First-principles data

With HSE06-D3//r2SCAN+rVV10, we obtain for atomic Cl adsorbed on fluorinated α-Al2O3(0001), with 5.1 terminal F and 5.1 bridging F per nm² (θ = 0.73 nm⁻²) (remark: not checked against measurements) an energy of adsorption, negative when adsorption is favorable of -0.42 eV and an adsorption energy relative to ½ Cl2 of 0.90 eV.
Calculations on an O atom (neighbours Ga at 1.87 Å (which has 4 O), Zn at 1.95 Å (4 O), Zn at 1.97 Å (3 O); 2.95 Å from the defect) at an O vacancy (charge +1; the missing O was bonded to 1 Ga and 2 Zn; nearest metals Zn at 1.5 Å, Zn at 1.8 Å, Ga at 2.9 Å, Zn at 3.0 Å and Zn at 3.5 Å) in amorphous GaZnO_x (Ga/Zn = 1/5) with DFT-r2SCAN (remark: not checked against measurements; a learned potential made the glass; it may ionize in a larger cell; this form is never the stable one in HSE06) yield a Fermi contact coupling A_iso of ¹⁷O of -155 MHz, a principal ¹⁷O HFCC (smallest in magnitude) of -145 MHz, a ¹⁷O hyperfine coupling Ayy (intermediate-magnitude principal value) of -146 MHz and a ¹⁷O hyperfine coupling Azz (largest-magnitude principal value) of -174 MHz.
With DFT-r2SCAN, we obtain for F on O's site in amorphous InGaZnO4 of low density (4.75 g/cm³) (charge +1, as a fluoride ion, with F bonded to Ga at 1.91 Å, Zn at 2.26 Å) (remark: a learned potential made the glass) a highest harmonic vibrational frequency of the defect atoms (host fixed) of 365 cm-1 and a q_Bader of that F of -0.81 e.
With RPBE//r2SCAN+rVV10, we obtain for the etch step *TiF2 + HF(g) → *TiF2-F + H (on 1 F) (HF splitting its H-F bond) on fluorinated anatase TiO2(101), with 5.2 terminal F and 5.2 bridging F per nm² (1.16 nm² surface cell) (remark: not checked against measurements) an adsorption energy E_ads before reaction (negative = exothermic) of 0.01 eV and an energy of the same dissociation (from the separated reactants to its lowest product found, which may be bonded otherwise than in the equation) of 0.99 eV.